Si impurity at the (11-21) symmetric tilt boundary with [1-100] tilt axis in hexagonal close-packed Ru, one solute atom per 0.84 nm² | RPBE (remark: the same calculation in r2SCAN missed its lab check) | min E_seg vs. substitutional solute in bulk Ru (E_seg < 0: segregation favored): -0.71 eV